Simulation summary

crystal, space group, case, theory, remark, result
RuSi, Pm3̄m, "vacancy-assisted Na migration, substitutional on the Ru site, paired with a Ru vacancy, chemical potentials limited by the elemental phases or spontaneous vacancy formation, competing compounds neglected", RPBE on r2SCAN geometries, the same calculation in r2SCAN missed its lab check; an upper bound; sensitive to the numerical settings; diffusion in real samples may be far faster, Q with thermal equilibrium vacancies (Ru-rich limit) 4.24 eV; Q with thermal equilibrium vacancies (Si-rich limit) 3.77 eV
Zr, P6₃/mmc, "vacancy-assisted Nb migration, replacing zirconium, with a zirconium-site vacancy as its partner", r2SCAN, this method missed its lab check on differences between solutes, "activation energy for diffusion including vacancy formation, thermal equilibrium vacancies 2.94 eV; diffusion activation energy at constant vacancy concentration 0.64 eV"
AuAl2, Fm-3m, "Ni migration by the vacancy mechanism, on Al's site, paired with a vacancy of Al, rich limits set by the pure elements or spontaneous vacancies, ignoring other compounds", r2SCAN, this method missed its lab check; an upper bound; diffusion in real samples may be far faster, Q with thermal equilibrium vacancies (Au-rich limit) 1.93 eV; Q with thermal equilibrium vacancies (Al-rich limit) 2.65 eV
Ni₃Si, Pm3̄m, "vacancy-assisted Li migration, substitutional on the Ni site, paired with a Ni vacancy, chemical potentials limited by the elemental phases or spontaneous vacancy formation, competing compounds neglected", RPBE on r2SCAN geometries, the same calculation in r2SCAN missed its lab check; an upper bound; diffusion in real samples may be far faster, Q with thermal equilibrium vacancies (Ni-rich limit) 2.23 eV; Q with thermal equilibrium vacancies (Si-rich limit) 1.67 eV
Ti₃SiC₂, P6₃/mmc, "vacancy-assisted vanadium migration, replacing silicon, with a silicon-site vacancy as its partner", RPBE on r2SCAN geometries, the same calculation in r2SCAN missed its lab check; diffusion in real samples may be far faster, "Ea for diffusion, equilibrium cv, vs. bulk Si 2.93 eV"
RhAl, Pm3̄m, "vacancy-assisted Zr migration, substitutional on the Al site, paired with an Al vacancy, chemical potentials limited by the elemental phases or spontaneous vacancy formation, competing compounds neglected", PBEsol on r2SCAN geometries, the same calculation in r2SCAN missed its lab check; diffusion in real samples may be far faster, Q with thermal equilibrium vacancies (Rh-rich limit) 2.29 eV; Q with thermal equilibrium vacancies (Al-rich limit) 4.23 eV
ScAl, Pm3̄m, "vacancy-assisted Ag migration, substitutional on the Sc site, paired with a Sc vacancy, chemical potentials limited by the elemental phases or spontaneous vacancy formation, competing compounds neglected", r2SCAN, "this method missed its lab check; the whole cell distorts, so it may depend on the cell's size; an upper bound; diffusion in real samples may be far faster", Q with thermal equilibrium vacancies (Sc-rich limit) 2.78 eV; Q with thermal equilibrium vacancies (Al-rich limit) 1.79 eV
TaN, P-6m2, "Au migration by the vacancy mechanism, on N's site, paired with a vacancy of N, rich limits set by the pure elements or spontaneous vacancies, ignoring other compounds", PBEsol on r2SCAN geometries, the same calculation in r2SCAN missed its lab check; may not be converged with the cell's size; diffusion in real samples may be far faster, Q with thermal equilibrium vacancies (Ta-rich limit) 5.25 eV; Q with thermal equilibrium vacancies (N-rich limit) 7.92 eV
MoP, P-6m2, "Sn migration by the vacancy mechanism, on Mo's site, paired with a vacancy of Mo, rich limits set by the pure elements or spontaneous vacancies, ignoring other compounds", PBEsol on r2SCAN geometries, the same calculation in r2SCAN missed its lab check; a structure wasn't relaxed in its final electronic state; an upper bound; diffusion in real samples may be far faster, Q with thermal equilibrium vacancies (Mo-rich limit) 5.79 eV; Q with thermal equilibrium vacancies (P-rich limit) 4.26 eV
MoC, P6̄m2, "vacancy-assisted Bi migration, substitutional on the Mo site, paired with a Mo vacancy, chemical potentials limited by the elemental phases or spontaneous vacancy formation, competing compounds neglected", r2SCAN, this method missed its lab check; diffusion in real samples may be far faster, Q with thermal equilibrium vacancies (Mo-rich limit) 8.23 eV; Q with thermal equilibrium vacancies (C-rich limit) 7.80 eV
TaSi2, P6222, "In migration by the vacancy mechanism, on Si's site, paired with a vacancy of Si, rich limits set by the pure elements or spontaneous vacancies, ignoring other compounds", PBEsol on r2SCAN geometries, the same calculation in r2SCAN missed its lab check; diffusion in real samples may be far faster, Q with thermal equilibrium vacancies (Ta-rich limit) 2.18 eV; Q with thermal equilibrium vacancies (Si-rich limit) 3.05 eV
Ta2C, P-3m1, "Ga migration by the vacancy mechanism, on Ta's site, paired with a vacancy of Ta, rich limits set by the pure elements or spontaneous vacancies, ignoring other compounds", RPBE on r2SCAN geometries, the same calculation in r2SCAN missed its lab check; diffusion in real samples may be far faster, Q with thermal equilibrium vacancies (Ta-rich limit) 7.93 eV; Q with thermal equilibrium vacancies (C-rich limit) 6.94 eV